Simulation summary

Crystal, Case, Functional, Remark, Result
Ni(CH3CH(CH3)NC(CH3)NC(CH3)CH3)(iPr-amd) adsorbed on Al/Ni-terminated NiAl(110), "iPr-amd: N,N'-diisopropylacetamidinate", rev-vdW-DF2, "this method missed its lab check; some starts fell apart, so it may be short-lived", "ΔEf [Ni(s), CH₄(g), NH₃(g), H₂(g) reference] 12.59 eV"
HfCpN adsorbed on Hf/N-terminated HfN(100), -, RPBE//rev-vdW-DF2, the same calculation in rev-vdW-DF2 missed its lab check; the program warned about an electronic state, "ΔEf [Hf(s), CH₄(g), NH₃(g), H₂(g) reference] 5.58 eV"
AlH₃F adsorbed on the Al/Rh-terminated RhAl(110) surface, -, RPBE//rev-vdW-DF2, the same calculation in rev-vdW-DF2 missed its lab check, "formation energy, ΔE_form, using solid Al, HF gas and H₂ gas as references -2.96 eV"
SiHN(C(CH3)(NCH3))(CH3) adsorbed on Sc/Si-terminated ScSi(010) (axes c < a < b), -, optB88-vdW//rev-vdW-DF2, the same calculation in rev-vdW-DF2 missed its lab check; the program warned about an electronic state, ΔEf [CH₄(g)/NH₃(g)/SiH₄(g)/H₂(g) reference] 2.11 eV